Calculated properties

Compound	Space group	Case	Method	Remark	Result
ScPtAgIn	F-43m	(110) surface, 4.7 Å film	DFT-r2SCAN	-	density of states within about 0.2 eV of the Fermi energy 0.667 states/eV per atom
strontium zincate (SrZnO2)	#166	(11-20) surface, 7.6 Å film	DFT-HSE06	-	E_vac − E_CBM 1.90 eV
stannite-type copper cadmium tin sulphide	-	mercury substitutional on copper, 1 in 8	DFT-r2SCAN	-	theoretical energy gap between occupied and unoccupied states 0.000 eV
TiCuAl	P-6m2	-	EAM (force field)	doubtful: it relaxed to a cell whose proportions differ from the given one's by over 8%; without LO-TO splitting	maximum zone-center phonon frequency (no LO-TO splitting) 281 cm-1
MgPb2Sn2Se5(100) surface	#44	8.3 Å film	LAK	-	theoretical direct band gap 1.407 eV
CoCuAl4	#156	-	DFT-HSE06	doubtful: the run may have ended in a false, metastable or unconverged electronic or spin state	density of states within about 0.4 eV of the Fermi energy 0.294 states/eV per atom; spin polarisation near the Fermi level -6.00 %; maximum atom-resolved spin moment 1.485 Bohr magnetons
Zn2CrAl3O8	#166	-	DD-r²SCANH	-	theoretical largest spacing between adjacent energy levels near the Fermi level 6.713 eV; theoretical energy gap between occupied and unoccupied states 6.713 eV; maximum atom-resolved spin moment 2.633 Bohr magnetons
SrMgAu2Ga2	P-3m1	(10-10) surface, 11.6 Å film	DFT-PBEsol	-	surface energy per unit area 1.19 J m-2
In6Ga2Bi	C2/m	-	DFT-PBEsol	-	mean atomic volume 24.7 Å3/atom
Hf3TiP5	#8	-	DFT-r2SCAN	-	density of states within about 0.4 eV of the Fermi energy 0.300 states/eV per atom; ΔH_mix relative to Ti4P5 (I4/m) and Hf4P5 (I4/m) 15.03 meV per atom
Pt8Sn	#139	-	DFT-HSE06	-	theoretical band gap 0.00 eV
MgPd2Ag6(001) surface	#12	18.0 Å film	MACE-MPA-0 (machine-learned potential)	-	surface energy per unit area 0.92 J m-2
YRh4Si2	P42/mnm	Al substituting for Si, 1 in 8	optPBE-vdW	doubtful: it includes the strain energy of another functional's geometry	ΔE_sub 0.43 eV
ZrTa2C3	#15	-	MVS	-	theoretical band gap 0.00 eV
IrAu2Zn5	#12	neutral iridium-on-zinc antisite (next to 4 Ir and 8 Zn), 32-atom cell, from the pure elements	DFT-r2SCAN	-	defect formation energy -0.24 eV
FePSe	#14	lead substitutional on phosphorus, 1 in 12	PET-MAD-S 1.6 (machine-learned potential)	-	ΔE_sub 2.12 eV
V4CrMn	#123	-	DFT-PBEsol	-	heat of formation -0.17 eV atom⁻¹
Nb8AsP7	#38	bismuth substitutional on phosphorus (site 3 of 5), 1 in 14	DFT-PBEsol	-	ΔE_sub 3.81 eV
La2Pd4GaAs3	P-4m2	neutral As-on-Pd antisite (site 2 of 3), 30-atom cell, from the pure elements	PET-MAD-S 1.6 (machine-learned potential)	-	defect formation energy 1.71 eV
Na3Sr2CaSb2Bi	Amm2	neutral Bi vacancy, 36-atom cell	r²SCAN+rVV10	-	theoretical energy gap between occupied and unoccupied states 0.042 eV
Sr4PbSe5	#87	neutral lead-on-strontium antisite, 30-atom cell	r²SCAN0	-	theoretical largest spacing between adjacent energy levels near the Fermi level 3.830 eV; theoretical energy gap between occupied and unoccupied states 3.830 eV
CuAgBiO3	#7	-	DFT-PBEsol	-	heat of formation -0.65 eV atom⁻¹
rock-salt hafnium(III) nitride	#225	gadolinium substitutional on hafnium, 1 in 16	DFT-HSE06	-	net spin magnetisation per cell 7.066 Bohr magnetons; maximum atom-resolved spin moment 6.849 Bohr magnetons
CrPt2Al	P4/mmm	neutral Pt vacancy, 32-atom cell	DFT-r2SCAN	-	average outward breathing displacement of the defect's nearest neighbours -0.036 Å; largest displacement magnitude among host-lattice atoms 0.092 Å